First-principles data

the gas-phase dissociation GeH(SiH3) → GeH + SiH3 by PBE0-D3(BJ)//ωB97X-D3(BJ) (remark: not checked against measurements) -> bond dissociation energy (BDE) at 0 K 2.41 eV
an isolated pair of neutral Xe and Hf atoms, lowest electronic state found, relative to the separate atoms by scalar-relativistic PBE0 (remark: not checked against measurements; lacks spin-orbit coupling, which matters here) -> pair potential V(r) at r = 1.2 Å 138.4 eV, pair potential V(r) at r = 1.3 Å 96.04 eV, pair potential V(r) at r = 1.4 Å 66.79 eV, pair potential V(r) at r = 1.5 Å 46.43 eV, pair potential V(r) at r = 1.6 Å 32.52 eV, pair potential V(r) at r = 1.8 Å 16.12 eV
gas-phase dissociative ionization e⁻ + ZrCp(NMe2)2 → ZrCp(NMe2) + NMe2⁺ + 2 e⁻ by PBE0-D3(BJ)//ωB97X-D3(BJ) (remark: not checked against measurements; a ground state's spin is unsure; the ion is taken intact, though it has a lower isomer) -> thermochemical onset at 0 K 12.37 eV
wurtzite Al0.75Sc0.25N containing 8.33 at.% lanthanum relative to total cations, (0001) film at +1% biaxial strain, one quasi-random Al32Sc12La4N48 cell by r2SCAN (remark: the same calculation in r2SCAN+rVV10 missed its lab check) -> k_t² 16.5 %
low-density amorphous SiO2, one H2O molecule, at one cell's bottleneck, in a ring of 7 Si and 7 O atoms, centred 2.38 Å from the nearest atom of the undisturbed glass, closest contact H to O 1.89 Å by transition-state theory on r2SCAN+rVV10 (remark: not checked against measurements; the glass is a bond-switching model; one of the path's saddles is unconfirmed, so the barrier may be too low; a lower path may be missing; uncertain by an order of magnitude or more; a real film may be far more permeable) -> log10 P at 200 °C for that cell (dilute-gas permeability P in mol/(m·s·Pa)) -15.0, log10 P at 400 °C for that cell (dilute-gas permeability P in mol/(m·s·Pa)) -15.0, log10 P at 900 °C for that cell (dilute-gas permeability P in mol/(m·s·Pa)) -14.8
barium gallium germanide (BaGaGe) [P63/mmc], r2SCAN structure by PBEsol -> Fermi velocity averaged over the Fermi surface 4.70 ×10⁵ m/s
gaseous AlCl2(NHMe), name: dichloro(methylamido)aluminium by ωB97X-D3(BJ) -> centre-to-ligand Al–Cl distance 2.081 Å, d(Al–N) 1.748 Å, Cl–Al–Cl angle 120 deg, angle subtended at Al by Cl and N 120 deg
WO2Br* → WO2* + Br* on W(110) by harmonic transition-state theory on rev-vdW-DF2 (remark: this method missed its lab check on barriers; an earlier saddle may be higher) -> log10 kf(200 °C) in s⁻¹ 8.9, log10 kf(300 °C) in s⁻¹ 9.5, log10 kf(400 °C) in s⁻¹ 9.9, log10 of the reverse rate constant in s⁻¹ at 300 °C, per site at unit coverages 3.8
Al2Ti [Cmmm], 0.2 at.% excess Al, with the a axis shorter than b by r2SCAN + transition-state theory with r2SCAN vibrations (remark: this method missed its lab check on diffusion in compounds; may not be converged with the cell's size; uses lower magnetic states in which it wasn't relaxed; a lower path may exist) -> local Arrhenius slope −kB ∂ln D/∂(1/T) at 300 °C for net-transport, non-tracer D of whole formula units along b 3.05 eV, lg(D∥b/(cm²/s)) for net, non-tracer transport of complete formula units, T = 100 °C -45.4, lg(D∥b/(cm²/s)) for net, non-tracer transport of complete formula units, T = 300 °C -31.0, lg(D∥b/(cm²/s)) for net, non-tracer transport of complete formula units, T = 400 °C -27.0, b-axis D0 of the net-transport diffusivity of complete formula units, not tracer 7e-05 cm²/s, b-axis activation volume for net diffusive transport of whole formula units (not tracer diffusion) 0.89 atomic volumes
intermetallic LiRuIn2 [Fm-3m], averaged over orientations, single crystal with fully diffuse surfaces by r2SCAN+SOC + a Boltzmann size-effect model (remark: not checked against measurements; its bulk resistivity comes from a calculation that missed its lab check) -> electrical resistivity at T = 295 K for a square cross-section interconnect line with 5 nm width 31.3 uOhm cm, electrical resistivity at T = 295 K for a square cross-section interconnect line with 10 nm width 21.4 uOhm cm, electrical resistivity at T = 295 K for a square cross-section interconnect line with 20 nm width 16.4 uOhm cm, electrical resistivity at T = 295 K for a square cross-section interconnect line with 50 nm width 13.5 uOhm cm
a-InGaZnO (In:Ga:Zn = 2:3:1), O atom (bonded to 2 In and 2 Ga; 3.50 Å from the defect) at interstitial H (charge -1; as a hydroxyl; nearest metals Ga at 2.5 Å, Ga at 2.6 Å, Ga at 2.6 Å, In at 2.9 Å and In at 2.9 Å) by LAK on r2SCAN geometries (remark: such values missed their lab check; a learned potential made the glass; it may ionize in a larger cell; metals trap two of the electrons, and in HSE06 such forms are almost never as stable as charge +1) -> ¹⁷O quadrupole coupling constant (C_Q) -2.54 MHz
β-Si3N4(0001) with 6.0 Cl and 6.0 NH per nm², reaction Mo(CO)6 → Mo(CO)5* + CO, 1.50 nm² cell by r2SCAN+rVV10 (remark: not checked against measurements) -> energy change of reaction from isolated reactants to adsorbed products 0.86 eV, energy of the separated products relative to the separated reactants 0.99 eV, energy cost of desorbing the volatile by-product 0.13 eV